| compound | space group | case | theory | remark | result |
|---|---|---|---|---|---|
| orthorhombic Cu2NiTeO6 | I2_12_12_1, no. 24 | - | Boltzmann equation in r²SCAN+U | without scattering by spins | ratio of the best direction's lattice thermal conductivity to the worst's at 300 K by the Boltzmann equation in r2SCAN+U 1.05; lattice thermal conductivity in its worst direction at 300 K by the Boltzmann equation in r2SCAN+U 1.32 W/(m K); mean lattice thermal conductivity in r2SCAN+U at 300 K 1.30 W/(m K) |
| Zr4Co2In4Sn | P2/m | - | r2SCAN | - | largest atomic moment 1.24 μB; magnetisation 0.00 T; size of the spin polarisation at Fermi level 0.00 %; lead of parallel spins over the best other order -57 meV per magnetic atom |
| orthorhombic K2AuBi | Cmcm, no. 63 | - | rev-vdW-DF2 | - | energy of formation -0.45 eV per atom |
| Pb3ZnTa2O9 | Cm | - | G0W0 from r²SCAN (with r²SCAN's spin-orbit coupling added) | - | theoretical least direct gap by G0W0 with spin-orbit coupling 4.16 eV; theoretical excess of the least direct gap over the band gap by G0W0 with spin-orbit coupling 0.22 eV |
| Sc2CuS | Cmcm | - | Boltzmann equation in r²SCAN | - | share of the lattice thermal conductivity that is tunnelling between modes at 300 K by the Boltzmann equation in r2SCAN 2.54 %; mean width of the phonons, as a share of their frequency, at 300 K by the Boltzmann equation in r2SCAN 1.02 % |
| orthorhombic SiPN3 | Pmn2_1, no. 31 | - | r2SCAN | - | theoretical band gap 4.43 eV |
| tetragonal Ag2CdSiSe4 | I-42m, no. 121 | - | r2SCAN | - | volume 25.7 Å³ per atom |
| rhombohedral ZnIn2SnO6 | R3, no. 146 | - | PBEsol, with the gap widened to HSE06's | - | electronic permittivity with the gap widened to HSE06's 4.2; static permittivity with the gap widened to HSE06's 14.0 |
| orthorhombic MnB4 | Pnnm, no. 58 | - | r2SCAN | - | energy of formation -0.23 eV per atom |
| monoclinic Cu2B2Se3S | C2, no. 5 | - | r2SCAN | - | energy of formation -0.25 eV per atom |
| α-Ca | - | - | phonons alone in r²SCAN, at 300 K | - | mean free path of electrons at 300 K in r2SCAN 21.8 nm |
| tetragonal SrAg2Bi2 | P4/nmm, no. 129 | - | G0W0 from r²SCAN | - | lifetime of electrons at 2 eV by G0W0 18.6 fs; inelastic mean free path of electrons at 2 eV by G0W0 8.7 nm; inelastic mean free path of electrons at 5 eV by G0W0 1.32 nm; lifetime of holes at 2 eV by G0W0 6.4 fs; inelastic mean free path of holes at 2 eV by G0W0 3.4 nm |
| BaGa2O4 | P63 | - | r²SCANh | - | theoretical least direct gap 4.65 eV; theoretical band gap with spin-orbit coupling 4.64 eV; density 5.18 g/cm³; energy above competing phases 6 meV/atom |
| orthorhombic Nb3WTe2S6 | Imm2, no. 44 | - | rev-vdW-DF2 | - | net moment 0.00 μB per atom |
| AlSiP3 | Pnma | - | r2SCAN | - | bulk modulus 92 GPa |
| (010)-oriented orthorhombic Ti3PbN surface | Cmcm, no. 63 | - | r2SCAN | - | surface energy 1.36 J/m² |
| (001)-oriented monoclinic Hf3CuSi3 surface | C2/m, no. 12 | - | r2SCAN | - | surface energy 1.95 J/m² |
| hexagonal Bi2Si3O9 | P6_3/m, no. 176 | - | HSE06, of the electrons alone, at long wavelengths | - | birefringence 0.052; refractive index 1.789 |
| tetragonal SrRuO4 | I4_1/a, no. 88 | - | r2SCAN | without scattering by spins | lattice thermal conductivity along a at 300 K by the Boltzmann equation in r2SCAN 1.86 W/(m K); lattice thermal conductivity along b at 300 K by the Boltzmann equation in r2SCAN 1.86 W/(m K); lattice thermal conductivity along c at 300 K by the Boltzmann equation in r2SCAN 1.58 W/(m K); mean lattice thermal conductivity with one isotope of each element at 300 K by the Boltzmann equation in r2SCAN 1.77 W/(m K); lattice thermal conductivity in its best direction at 300 K by the Boltzmann equation in r2SCAN 1.86 W/(m K) |
| Ti5O2 | C2/c | - | r²SCAN+rVV10 | - | volume 12.8 Å³ per atom |
| BaMn2As2 | P-3m1 | - | r2SCAN | - | density 5.26 g/cm³; energy above competing phases 80 meV/atom; cohesive energy 3.76 eV/atom |
| rhombohedral YZrN2 | R-3m, no. 166 | - | r²SCAN with the coupling to phonons | - | Sommerfeld coefficient γ in r2SCAN, with any correction for spin-orbit coupling 3.20 mJ/(mol K²) |
| (10-12)-oriented trigonal Ge2Te3 surface | P-31m, no. 162 | - | r²SCAN+rVV10 | - | surface energy 0.29 J/m² |
| (631)-oriented tetragonal Nb8Tc surface | I4/mmm, no. 139 | - | r2SCAN | - | surface energy 2.65 J/m² |
| monoclinic Sn3WO6 | C2/c, no. 15 | - | r²SCAN+rVV10 | - | theoretical least direct gap 2.09 eV |
| 1T-PdSe2 | P-3m1 | - | r2SCAN | - | ratio of the second-greatest to the greatest of the three principal plasma energies 1; share of sunlight that a flat surface absorbs 29 %; transmittance of daylight through a film 10 nm thick 17 %; plasmonic quality −ε1/ε2 at 633 nm 0.56; reflectance at 633 nm 72 %; contrast of the reflectance between polarisations at 633 nm 7 points |
| triclinic ordered ZrGe0.125Si0.875 | P-1, no. 2 | - | r²SCAN, Reuss's bound at 300 K | - | Reuss bulk modulus at 300 K by r2SCAN 141.6 GPa |
| tetragonal HoBi(AsO4)2 | I-4m2, no. 119 | - | HSE06 | - | density 6.65 g/cm³; energy above competing phases 15 meV/atom |
| SrGa12O19 | P63mc | - | r2SCAN | - | electronic permittivity by r2SCAN 3.87 |
| tetragonal ThCo2Sn2 | P4/nmm, no. 129 | - | r2SCAN | - | net moment 0.00 μB per atom |
| orthorhombic La2RuRh4B4 | Fmmm, no. 69 | - | r2SCAN | - | theoretical band gap 0.00 eV |
| tetragonal MgCd2ZnSe4 | I-42m, no. 121 | temperature: 600, bands: hse06, carriers: electrons, doping: 19 | phonons at Γ and the response to a field (r²SCAN+rVV10) | - | static permittivity, as AMSET was given it 8.8; polar phonon's effective energy 28 meV |